First-principles data

formula & space group & system & method & remark & result \\
\hline
MnCu$_{4}$In & F$\bar{4}$3m & +1% uniaxial strain along [110] & PBEsol+DMFT & - & largest lasting moment of a d shell in the paramagnet 3.732 μB; largest instantaneous moment of a d shell 3.830 μB \\
LiKSO4 & I-4 & - & HISS & - & calculated smallest direct gap 8.122 eV \\
Ta$_{2}$W$_{5}$ & R$\bar{3}$m & - & EAM (force field) & - & bulk modulus 269 GPa \\
Mg5Ni & P4/mmm & - & r2SCAN & - & lattice constant a 3.130 Å; lattice constant c 11.79 Å; density 2.591 g/cm³; mean distance to the nearest neighbour 2.885 Å \\
MgCd$_{3}$SeTe$_{3}$ & R3m & +3.6% shear strain between [11-20] and [0001] & PET-OMat-S (machine-learned potential) & - & lowest optical phonon at the zone centre (negative if imaginary) 23.36 cm⁻¹ \\
InHI & Immm & - & DSH & - & calculated smallest direct gap 2.394 eV \\
TaAuZn$_{2}$ & Fm$\bar{3}$m & - & WC & - & energy of formation 0.14 eV per atom \\
InAl$_{3}$NSb$_{3}$ & R3m & - & PBEsol & - & volume 25.4 Å³ per atom \\
CaZnGe & P63/mmc & on the lattice of CaZnSi & PBEsol & doubtful & resistivity from phonons at 300 K (in the basal plane) 66.15 μΩ cm; resistivity from phonons at 300 K (along c) 126.1 μΩ cm; electron-phonon coupling constant λ 0.229; electrons' mean free path at 300 K 16.11 nm \\
MgRh$_{5}$ & P$\bar{6}$2m & +2% biaxial strain in the (0001) plane & MACE-MPA-0 (machine-learned potential) & - & energy relative to the unstrained cell 12.46 meV/atom; mean in-plane stress, positive in tension 6.573 GPa \\
Cs$_{2}$K$_{2}$Mg$_{4}$SbAs$_{3}$ & I4mm & +1.5% biaxial strain in the (001) plane, other dimensions held & HSE06 & - & calculated band gap 1.54 eV \\
LuZn$_{2}$SbSO$_{5}$ & P1 & - & r2SCAN & - & calculated band gap 1.94 eV \\
Ba$_{2}$AuCu$_{2}$ & R$\bar{3}$m & - & PET-MAD-S 1.6 (machine-learned potential) & - & bulk modulus 22 GPa \\
Be$_{2}$Sn$_{2}$PAs$_{3}$ & C2 & - & r2SCAN & - & mean electron mass 0.31 electron masses \\
In2SSe2 & C2/m & - & PBEsol & - & mean electron mass 0.51 electron masses \\
cesium tantalate & R$\bar{3}$ & - & r2SCAN & - & mean electron mass 0.98 electron masses \\